Calculated properties

r²SCAN+rVV10 gives IrTe (P6₃/mmc) a density of 13.25 g/cm³, an energy above competing phases of 329 meV/atom, a cohesive energy of 4.98 eV/atom and a states at Fermi level of 0.47 per eV per atom.
DFT (r2SCAN) gives Y₂Mo₂Co₁₅ (R3̄m) a density of 8.41 g/cm³, an energy above competing phases of 48 meV/atom, a cohesive energy of 4.78 eV/atom and a states at Fermi level of 0.71 per eV per atom.
DFT (r2SCAN) predicts that CoZn (Pm3̄m) has a density of 8.46 g/cm³, a cohesive energy of 2.99 eV/atom and a states at Fermi level of 0.726 per eV per atom.
DFT (r2SCAN) gives cubic CsK₂Sb a density of 3.43 g/cm³, an energy above competing phases of -14 meV/atom and a cohesive energy of 1.80 eV/atom.
DFT (r2SCAN) gives HfMnPd₂ (I4/mmm) a density of 11.43 g/cm³, an energy above competing phases of 48 meV/atom, a cohesive energy of 5.04 eV/atom and a states at Fermi level of 0.34 per eV per atom.
DFT (PBE) gives Gd₂S₃ (P4₂/nmc) a density of 5.89 g/cm³, an energy above competing phases of 44 meV/atom and a cohesive energy of 5.37 eV/atom. As measured, Gd2S3 (phase not stated) has a density of 6.15 g/cm³.
DFT (PBE) gives Rb3CrO4 (P21/m) a density of 3.67 g/cm³, an energy above competing phases of -49 meV/atom, a cohesive energy of 4.21 eV/atom and a states at Fermi level of 1.06 per eV per atom.
DFT (r2SCAN) predicts that CaSm₃Be (Pm3̄m) has a density of 4.93 g/cm³, an energy above competing phases of 308 meV/atom and a states at Fermi level of 0.89 per eV per atom.
r²SCAN+U+rVV10 gives NaVMoCl6 (P312) a density of 2.86 g/cm³.
DFT (r2SCAN) gives Li₂BeF₄ (Cmcm) a density of 2.49 g/cm³, an energy above competing phases of 67 meV/atom and a cohesive energy of 4.76 eV/atom.
r²SCAN+rVV10 predicts that LaBiO₂Te (Cmcm) has a density of 8.02 g/cm³, an energy above competing phases of 20 meV/atom and a cohesive energy of 5.17 eV/atom.
DFT (r2SCAN) predicts that TaBe2B5 (P-4m2) has a density of 6.87 g/cm³, a cohesive energy of 5.79 eV/atom and a states at Fermi level of 0.15 per eV per atom.
DFT (r2SCAN) predicts that Li₂Cu₅S₅ (P3m1) (NSP calculation) has a density of 4.34 g/cm³, a cohesive energy of 3.67 eV/atom and a states at Fermi level of 0.64 per eV per atom.
DFT (r2SCAN) predicts that CeRhPt₂ (P3̄m1) has a density of 15.18 g/cm³, a cohesive energy of 6.11 eV/atom and a states at Fermi level of 0.71 per eV per atom.
DFT (PBE) predicts that Ca₃UN₄ (I4/mmm) has a density of 5.76 g/cm³ and a cohesive energy of 5.41 eV/atom.
r²SCAN+U predicts that Mg2NiO2(BO3) (Pbam) has a density of 3.99 g/cm³.
r²SCAN+rVV10 predicts that BaZn2Sb2 (Pnma) has a density of 6.20 g/cm³, an energy above competing phases of -58 meV/atom and a cohesive energy of 2.90 eV/atom.
DFT (r2SCAN) gives KTa(PO₄)₂ (R3̄) a density of 3.84 g/cm³, an energy above competing phases of 8 meV/atom and a cohesive energy of 5.85 eV/atom.
DFT (r2SCAN) predicts that SrPa₂O₆ (P3₁12) has a density of 8.76 g/cm³, an energy above competing phases of 7 meV/atom and a cohesive energy of 7.35 eV/atom.
r²SCAN+rVV10 gives Th₂ScH₆ (P3̄m1) a density of 7.82 g/cm³, an energy above competing phases of 46 meV/atom, a cohesive energy of 4.05 eV/atom and a states at Fermi level of 0.22 per eV per atom.
DFT (r2SCAN) predicts that LiRhBe (P4/nmm) has a density of 5.20 g/cm³, a cohesive energy of 3.94 eV/atom and a states at Fermi level of 0.46 per eV per atom.
DFT (r2SCAN) predicts that Yb₂NiH₆ (I4/mmm) has a density of 8.30 g/cm³, a cohesive energy of 3.06 eV/atom and a states at Fermi level of 0.19 per eV per atom.
DFT (r2SCAN) predicts that Ta₄W₃Ge (I4/mcm) has a density of 16.53 g/cm³, a cohesive energy of 7.50 eV/atom and a states at Fermi level of 0.41 per eV per atom.
r²SCAN+rVV10 gives AgSe3I (Pmna) a density of 5.50 g/cm³, an energy above competing phases of -10 meV/atom and a cohesive energy of 2.66 eV/atom.
r²SCAN+rVV10 predicts that Mn₅Fe₂Se₈ (I4̄m2) has a density of 4.67 g/cm³, an energy above competing phases of 47 meV/atom and a cohesive energy of 3.94 eV/atom.
DFT (r2SCAN) predicts that ThIrSb (F-43m) has a density of 11.86 g/cm³ and a cohesive energy of 6.26 eV/atom.
DFT (PBE) predicts that Ba2US6 (P42/nmc) has a density of 4.96 g/cm³, an energy above competing phases of -12 meV/atom, a cohesive energy of 4.63 eV/atom and a states at Fermi level of 0.78 per eV per atom.
DFT (r2SCAN) predicts that double perovskite Ba₂YbNbO₆ has a density of 7.13 g/cm³, an energy above competing phases of -79 meV/atom and a cohesive energy of 6.26 eV/atom.
r²SCAN+rVV10 predicts that GeH₄ (I4/mmm) has a density of 2.83 g/cm³, an energy above competing phases of 372 meV/atom and a cohesive energy of 2.31 eV/atom.
DFT (r2SCAN) gives ScCoP (Pnma) a density of 5.46 g/cm³, an energy above competing phases of -21 meV/atom, a cohesive energy of 5.20 eV/atom and a states at Fermi level of 0.30 per eV per atom.
DFT (LDA) gives cubic perovskite PbGeO₃ a density of 9.90 g/cm³ and a states at Fermi level of 0.01 per eV per atom. In the lab, PbGeO3 (phase not stated) shows a density of 6.54 g/cm³ (single crystal).
DFT (r2SCAN) predicts that SrBe2F6 (Fmm2) has a density of 3.49 g/cm³, an energy above competing phases of 85 meV/atom and a cohesive energy of 5.33 eV/atom.